Within PBEsol on HSE06 geometries, the V_N–Li_Al complex in AlN (charge +2, spin 1/2, about Cs symmetry, nucleus: Al with 4 N at 1.86 to 1.90 Å, 1.9 Å from the atom with the most spin, mean of 2 alike) (remark: the isotropic part lacks core polarization) is found to have an isotropic hyperfine parameter a for ²⁷Al of -17.3 MHz and a ²⁷Al anisotropic hyperfine constant b (A∥ = a + 2b) of 0.59 MHz.